- CuAl2-type FeSn2: HSE06 hybrid DFT (remark: not the ground state) density of states within about 0.4 eV of the Fermi level 0.356 states/eV per atom, spin polarisation near the Fermi level -0.74 %, largest spin moment on one atom 2.954 μB [experiment: ordered moment = 1.6 μB (tetragonal, for Fe, neutron diffraction)]
- ScMnGe [P4/nmm, tetragonal], (001) facet, 13.4-Å-thick slab: DFT-LDA work function 3.29 eV
- Nb4Sn3 [I4/mmm]: HISS density of states within about 0.2 eV of the Fermi level 0.422 states/eV per atom
- IrAg2Zn8 [Immm, orthorhombic], Au_Ag center, substituted fraction x = 1/8: mBEEF density of states within about 0.4 eV of the Fermi level 0.254 states/eV per atom
- TiNi4 [I4/m, tetragonal]: MACE-MPA-0 (machine-learned potential) lowest optical phonon at the zone centre (negative if imaginary) 149.6 cm⁻¹
- Pd2Al [Pnma, orthorhombic], Pt_Pd center (site 2 of 2), substituted fraction x = 1/16: r2SCAN meta-GGA lattice constant a 5.419 Å, lattice constant b 4.086 Å, lattice constant c 7.793 Å, mean distance from the doped site to its 13 nearest neighbours 2.786 Å, change in volume per atom 0.095 %
- ordered SrAu2In0.5Ga1.5 [P-4m2, tetragonal]: r2SCAN meta-GGA lattice constant a 4.519 Å, lattice constant c 10.86 Å
- Ag3TiF7 [R3m, rhombohedral], F_i[0] center, 33-atom host supercell: r2SCAN+rVV10 net spin moment of the cell 1 μB, largest spin moment on one atom 0.227 μB